orthorhombic bismuth scandium oxide (BiScO<sub>4</sub>) [Pca2<sub>1</sub>] by r2SCAN meta-GGA → calculated VBM–CBM gap 1.53 eV
rhombohedral Ba<sub>4</sub>La<sub>2</sub>Ti<sub>3</sub>Nb<sub>2</sub>O<sub>18</sub> [R-3m] by HSE06 hybrid DFT → net magnetic moment μ 0.00 μ_B/atom
rhombohedral nickel cobalt telluride (Ni<sub>3</sub>CoTe<sub>8</sub>) [R-3m] by r2SCAN meta-GGA → crystallographic density D<sub>x</sub> 6.94 g/cm^3, energy above the convex hull of competing phases 9 meV/atom, E<sub>coh</sub> 3.28 eV atom⁻¹, density of states at the Fermi level 0.39 per eV per atom
monoclinic Cs<sub>2</sub>MgGeTe<sub>2</sub>Se<sub>2</sub> [C2/c] by HSE06+D3 → mean atomic volume 35.4 Å3/atom
monoclinic terbium lutetium bromide (TbLu<sub>3</sub>Br<sub>6</sub>) [C2/m] by r2SCAN+rVV10 → E<sub>form</sub> -1.67 eV atom⁻¹
monoclinic Li<sub>3</sub>Tl<sub>3</sub>Cu<sub>2</sub>In<sub>2</sub>S<sub>10</sub> [C2] by HSE06 hybrid DFT → calculated minimum direct band gap 1.23 eV, calculated E<sub>gap</sub> with SO coupling 1.24 eV
Fe2VSi [P42/mmc], neutral Fe vacancy, Fe-rich by r2SCAN meta-GGA → energy of formation 2.01 eV
Mn9Pd10Ge8 [R3m], (10-11) surface, slab: large by RPBE → DFT (RPBE) adsorption energy for O* 0.53 eV
CsCl-type RhIn [Pm-3m], (110) surface, sites: 1 by RPA, on RPBE's structures → E<sub>ads</sub>(O) from the RPA 0.97 eV, adsorption energy of OH in the random phase approximation 0.06 eV, adsorption energy difference (O minus OH) in the random phase approximation 0.91 eV
triclinic Tl<sub>15</sub>Sr<sub>16</sub>AuBr<sub>32</sub>Cl<sub>16</sub> [P1] by r2SCAN+rVV10 → net magnetic moment μ 0.00 μ_B/atom
hexagonal scandium rhenium nitride (ScRe<sub>3</sub>N<sub>6</sub>) [P6<sub>3</sub>/mcm] by r2SCAN meta-GGA → bulk modulus 220 GPa
tetragonal Ni-Pd compound NiPd<sub>5</sub> [P4/mmm] by r2SCAN meta-GGA → crystallographic density D<sub>x</sub> 11.44 g/cm^3, energy above the convex hull of competing phases 2 meV/atom, E<sub>coh</sub> 4.21 eV atom⁻¹, density of states at the Fermi level 1.12 per eV per atom
gamma-brass Ir<sub>2</sub>Zn<sub>11</sub>, H<sub>i</sub> by r2SCAN meta-GGA → binding energy E<sub>b</sub> of one inserted H atom -0.19 eV, partial atomic volume of a single added H atom 2.4 Å3, M<sub>tot</sub>(host cell + one H atom) − M<sub>tot</sub>(host cell) 0.00 μB
rhombohedral titanium tantalum niobium nitride (Ti<sub>26</sub>Ta<sub>3</sub>Nb<sub>3</sub>N<sub>32</sub>) [R3m] by r2SCAN meta-GGA → mean atomic volume 9.7 Å3/atom
rhombohedral BeGaAsTe [R3m] by r2SCAN+rVV10 → shallow-donor binding energy in the hydrogenic effective-mass approximation 12.3 meV, effective Bohr radius of a hydrogenic donor 53.6 Å, static dielectric constant for point-charge screening 10.9
rhombohedral molybdenum nickel gallium nitride (Mo<sub>6</sub>Ni<sub>3</sub>GaN<sub>2</sub>) [R32] by r2SCAN meta-GGA → E<sub>form</sub> -0.32 eV atom⁻¹
PtMo2O8 [P2/c] by HSE06 hybrid DFT → net magnetic moment μ 0.00 μ_B/atom
rhombohedral gallium(II) oxide [R-3] by r2SCAN meta-GGA → net magnetic moment μ 0.00 μ_B/atom
orthorhombic hafnium tantalum silicide (HfTa<sub>3</sub>Si<sub>2</sub>) [Fmm2], (1 0 0) slab by r2SCAN meta-GGA → E<sub>surf</sub> 2.63 J m-2
Fe15Co12Cu2Ga3 [P4/mmm], (001) surface by RPBE (remark: on the Fe side of (001), next to Fe) → RPBE activation energy for N<sub>2</sub> dissociation from the gas phase 0.88 eV, dissociation barrier of adsorbed N<sub>2</sub> (RPBE) 1.19 eV, DFT-RPBE transition state energy for dissociative chemisorption of N<sub>2</sub> 0.88 eV, final-state energy E<sub>FS</sub> for N<sub>2</sub> dissociation (adjacent fragments, RPBE) -1.47 eV
triclinic Cs<sub>2</sub>CuAlCl<sub>5</sub>F [P-1] by HSE06 hybrid DFT → net magnetic moment μ 0.00 μ_B/atom
CrFe3As4 [P-42m] by r2SCAN meta-GGA (remark: the magnetic order is undecided) → net magnetic moment μ 0.75 μ_B/atom
Mg2NiRhSb2 [P-4m2], (112) surface, no spin by r2SCAN meta-GGA → E<sub>surf</sub> 1.07 J m-2
monoclinic tantalum vanadium carbide (Ta<sub>2</sub>V<sub>2</sub>C<sub>3</sub>) [C2/m], (3 1 -1) slab by r2SCAN meta-GGA → work function Φ 3.93 eV